* FeScO3 (Pnma): r2SCAN+U magnetic moment per atom 0.00 Bohr magnetons per atom
* Ba5Sr4 (I4/mmm): r2SCAN magnetic moment per atom 0.03 Bohr magnetons per atom
* Fe4CoRhSi2 (P-4m2): r2SCAN magnetic moment per atom 1.29 Bohr magnetons per atom
* Na2PbRu3O8 (R3m): r2SCAN magnetic moment per atom 0.00 Bohr magnetons per atom